Simulation summary

KSc3S5 (Pnma) was studied in r2SCAN, where its total magnetic moment per atom equals 0.00 μ_B/atom. Within r2SCAN+rVV10, rutile SnO2 (P42/mnm) is found to have a calculated density of 6.95 g/cm3, an energy above the convex hull of competing phases of -548 meV/atom and a cohesive energy Ec of 5.01 eV atom⁻¹. Experiment gives it a density of 6.85 g/cm³ (rutile) and a cohesive energy of 1381.1 kJ/mol (atomisation enthalpy at 298 K). Within r2SCAN+rVV10, SiH2S (Amm2) is found to have a calculated density of 1.65 g/cm3, an energy above the convex hull of competing phases of 11 meV/atom and a cohesive energy Ec of 3.43 eV atom⁻¹. Cs2KYH6 (R-3m) was studied in an estimate of Ce³⁺'s light (r2SCAN+U ΔSCF and a learned potential's force constants, scaled to measurement), where its estimated Ce³⁺ 5d–4f photoluminescence (PL) energy equals 1.74 eV. Within r2SCAN, Ta3VP4 (Pmm2) is found to have a volume of 15.2 Å³ per atom. Within r2SCAN, the (110) surface of Mg2Ir5AlB2 (P4/mbm) is found to have a r2SCAN molecular adsorption energy of CO of -2.32 eV. Within r2SCAN, the BaTb2S4 (302) surface (Pnma) is found to have a specific surface energy of 0.80 J/m^2. Within r2SCAN, Be4AlC2N (P3m1) is found to have a formation enthalpy of -0.55 eV atom⁻¹.